crystal	symmetry	system	functional	remark	²⁷Al C_Q [MHz]	Voronoi spin population of the atom [electrons]
wurtzite AlN	P6_3mc	sulfur–silicon defect pair (SN–SiAl), charge +1, spin 1/2, about Cs symmetry, nucleus: Al with 4 N at 1.87 to 1.90 Å, 4.94 Å from the atom with the most spin, mean of 2 alike	r2SCAN on HSE06 geometries	-	1.92	0.007
alpha-Al2O3	-	gallium–germanium defect pair (GaAl–GeAl), charge 0, spin 1/2, about C3 symmetry, nucleus: Al with 6 O at 1.84 to 1.99 Å, 3.47 Å from the atom with the most spin, mean of 3 alike	PBEsol on HSE06 geometries	this charge is never the stable one	-3.19	0.002